Simulation summary

crystal  space group  system  theory  remark  result
SnSiO4  Cmmm  neutral H interstitial, 24-atom cell, from the pure elements  HSE06  doubtful: it includes the strain energy of another functional's geometry  defect formation energy 2.44 eV
ScHfN₂  R3̄m  (112̄0) slab, d_slab = 7.9 Å  HSE06  -  calculated band gap 0.00 eV
Ga₄AlAs₄Sb  R3m  -  HSE06  -  lattice constant a 4.085 Å; lattice constant c 50.03 Å; density 5.012 g/cm³; mean distance to the nearest neighbour 2.475 Å; shortest distance between two atoms 2.452 Å
TlAsTe₂  R3m  (112̄0) slab, d_slab = 4.2 Å  r2SCAN  -  ionization energy 5.10 eV